Calculated properties

Crystal	Symmetry	Case	Theory	EA [eV]
MgCdSi2As4	I-4	(001) surface, ending in half a plane of CdSi over 2 As, from the bulk band edges	r2SCAN meta-GGA	3.37
SrHf(BO3)2	R-3	(10-14) surface, top layer O, then O and SrHfB2O2, from the bulk band edges	r2SCAN meta-GGA	1.13
Zr3Pd4Bi2Sb2	I-42m	(101) surface, ending in Pd over ZrSb, from the bulk band edges	HSE06 hybrid DFT	3.67
rock salt yttrium nitride	-	(110) surface, top layer YN, then YN, from the bulk band edges	r2SCAN meta-GGA	2.63